{"compound": "CCO* → CO* + C* on Rh(100)", "method": "harmonic transition-state theory on rev-vdW-DF2", "remark": "this method missed its lab check on barriers", "200 °C forward rate constant, log10(k/s⁻¹)": 8.6, "300 °C forward rate constant, log10(k/s⁻¹)": 9.3, "400 °C forward rate constant, log10(k/s⁻¹)": 9.8, "log10 kb (s⁻¹ per site, unit coverages) at 300 °C": -0.5}
{"compound": "amorphous In-Zn oxide (In:Zn = 2:1)", "system": "Zn atom (neighbours O at 1.95, 1.97, 2.01 and 2.14 Å; nearest metal In at 3.12 Å), defect-free, quenched sample 7", "method": "LAK ΔSCF on r2SCAN geometries", "remark": "not checked against measurements; a learned potential made the glass", "Zn 2p chemical shift in binding energy, referenced to the average of all Zn sites in the defect-free film [eV]": 0.09}
{"compound": "a-SiO2 surface at a coverage of 4.1 OH/nm²", "system": "band of the torsion of OH bonded to Si (mixed with the C-C stretch of CH3 bonded to C; the higher in wavenumber of 2 such; one mode per cell) at the reacting site after the step O-H* + Hf(NEtMe)4 → O-Hf(NEtMe)3* + HNEtMe, supercell cross-section 1.5 nm²", "method": "r2SCAN+rVV10", "remark": "one small patch, and a learned potential made the glass; the product may have lower forms", "participation of the named motion in the band [%]": 55}
{"compound": "amorphous 2:3:1 indium-gallium-zinc oxide", "system": "O atom (neighbours Ga at 1.82 Å (which has 4 O), Ga at 1.82 Å (4 O), Zn at 2.15 Å (5 O); 2.85 Å from the defect) at interstitial H (charge -1; as H on metal; nearest metals In at 1.8 Å, In at 2.1 Å, Ga at 2.7 Å, Ga at 2.8 Å and In at 3.2 Å)", "method": "LAK on r2SCAN geometries", "remark": "such values missed their lab check; a learned potential made the glass; the structure isn't a minimum in HSE06; usually not the lowest form at this charge; includes a lasting rearrangement of the glass", "NQCC C_Q for ¹⁷O [MHz]": 4.96, "electric-field-gradient (EFG) asymmetry η": 0.47}
{"compound": "amorphous 4:2:3 indium-gallium-zinc oxide", "system": "O atom (bonded to 2 In, 1 Ga and 1 Zn; 3.16 Å from the defect) at an O vacancy (charge +2; the missing O was bonded to 2 In, 1 Ga and 1 Zn; nearest metals In at 2.1 Å, Zn at 2.3 Å, Ga at 2.5 Å, In at 2.7 Å and In at 3.4 Å)", "method": "LAK on r2SCAN geometries", "remark": "such values missed their lab check; a learned potential made the glass", "NQCC C_Q for ¹⁷O [MHz]": 3.27}
{"compound": "β-Si3N4(0001) surface with 6.0 NH2 and 6.0 NH groups per nm²", "system": "etch step (*N)2SiF2 + HF(g) + HF(g) → (*N)SiF3 + *NH + HF(g) (HF breaking the Si-N back bond, with a second HF as the proton's relay; once the site has reacted with 1 HF; the site also has a dative bond to *NH2), 1.50 nm^2 surface supercell", "method": "r2SCAN+rVV10", "remark": "a proton is already shared or passed in the adsorbed state", "ZPE correction to ΔE_coads of both molecules before reaction [eV]": 0.17}
{"compound": "gallium zinc oxide (amorphous, 1 Ga per 2 Zn)", "system": "O atom (bonded to 1 Ga and 2 Zn; 2.85 Å from the defect) at interstitial H (charge -1; as a hydroxyl; nearest metals Ga at 2.3 Å, Zn at 2.4 Å, Ga at 2.6 Å, Ga at 2.7 Å and Zn at 2.8 Å)", "method": "HSE06 on r2SCAN geometries", "remark": "such values missed their lab check; a learned potential made the glass; it may ionize in a larger cell; metals trap two of the electrons, and in HSE06 such forms are almost never as stable as charge +1", "NQCC C_Q for ¹⁷O [MHz]": 4.71}
{"compound": "amorphous Al3O3N network", "system": "reaction Al-N + HCl → Al-Cl + H-N of one molecule with one Al-N bond, FS, typical bond of 1.89 Å, Al bonded to 2 O and 2 N, leaving N to 4 Al at 95°, 105° and 127° to it", "method": "r2SCAN+rVV10", "remark": "a learned potential made the glass; other bonds change too; the molecule falls apart with no barrier", "internuclear distance r between the attacked aluminum and the leaving nitrogen [Å]": 2.74, "Al···Cl separation of the attacked centre and the guest molecule's Cl [Å]": 2.43, "Cl(molecule)–H(transferred) distance [Å]": 2.50, "separation between the departing nitrogen and the hydrogen being transferred [Å]": 1.02}
{"compound": "near-interface Si dangling bond backed by three Si, HfO2 on Si(001)", "system": "0.7 Å into the Si from interface 2, the lower (001) face of Si against HfO2, total charge 0, reaction: Si• + H2O → Si-OH + H", "method": "r2SCAN+rVV10", "remark": "one path at one site in one model; the bonds that change differ from those named; the released atom ends up bonded, not free; only one step of a longer route, starting from an intermediate; not checked against measurements", "activation energy for the reverse reaction, Ea,r [eV]": 1.66}
{"compound": "alpha-aluminium oxide", "system": "bismuth substitutional on aluminum, μ_tot(q = +1) = 1 μB, μ_tot(q = 0) = 0 μB", "method": "r²SCAN", "mass-weighted atomic displacement between the relaxed +1 and 0 charge states [amu^½ Å]": 2.11, "largest atom displacement on changing charge state, +1/0 [Å]": 0.12}
{"compound": "hydroxylated m-HfO2(-111) with 2.3 terminal OH, 2.3 bridging OH and 2.3 H2O per nm²", "system": "Ga atom (in C2H6Ga; bonded to 2 C, and to 2 O of the surface) of the adsorbed product of the step O-H* + GaMe3 → O-GaMe2* + CH4, adsorbed at a surface density of 0.76 × 10¹⁴ per cm²", "method": "HSE06 ΔSCF on r2SCAN+rVV10 geometries", "remark": "not checked against measurements; the product may have lower forms", "Ga 2p3/2 BE shift vs. Ga with 3 C neighbors in gaseous Me3Ga [eV]": -1.27}
{"compound": "Si", "system": "antimony-antimony pair (Sb_Si–Sb_Si), spin magnetic moments of 0 and 1 μB in charge states +2 and +1, respectively", "method": "r²SCAN", "remark": "the pair isn't bound at some charges; depends on the cell's size; this method missed its lab check", "charge-state transition level (2+/1+) referenced to the VBM [eV]": 0.55, "charge-state transition level (2+/1+) under the CBM [eV]": 0.22}
{"compound": "O3 adsorbed on bare diamond(100), with symmetric dimers (2×1)", "system": "coverage 0.99 per nm², intact", "method": "rev-vdW-DF2//r2SCAN+rVV10", "remark": "the same calculation in r2SCAN+rVV10 missed its lab check", "adsorption energy (negative if bound) [eV]": -4.62}
{"compound": "exit-channel complex of the gas-phase Rh(CH3)Cl2 + Al(CH3)3 → Rh(CH3)2Cl + Al(CH3)2Cl ligand exchange", "system": "2S+1 = 3", "method": "ωB97X-D3(BJ)", "r_Al–Cl (bond formed during the reaction) [Å]": 2.29, "bond order (Mayer) of the Al–Cl bond formed on going from reactants to products": 0.61}
{"compound": "reaction Ni(tmeda)Cl* + AlH(CH3)2Cl* → Ni(tmeda)(CH3)Cl* + AlH(CH3)Cl* on Al-terminated Ni2Al3(10-11)", "system": "tmeda: tetramethylethylenediamine", "method": "harmonic transition-state theory on r2SCAN+rVV10//rev-vdW-DF2", "remark": "the same calculation in rev-vdW-DF2 missed its lab check on barriers; a bond is so stretched that an adsorbate may be little more than its pieces; the barrier may be far too high, as the path may not begin at the reactant's lowest pose", "log10 kb (s⁻¹ per site, unit coverages) at 300 °C": -1.1}
{"compound": "W(CH3)6* + O* -> W(CH2)(CH3)5* + OH* on W (110)", "method": "harmonic transition-state theory on optB88-vdW//rev-vdW-DF2", "remark": "the same calculation in rev-vdW-DF2 missed its lab check on barriers", "log10 of the forward rate constant in site⁻¹ s⁻¹ at 200 °C and unit coverages": 0.4, "log10 of the forward rate constant in site⁻¹ s⁻¹ at 300 °C and unit coverages": 2.4, "log10 of the forward rate constant in site⁻¹ s⁻¹ at 400 °C and unit coverages": 3.8, "log10 kb (s⁻¹ per site, unit coverages) at 300 °C": -8.4}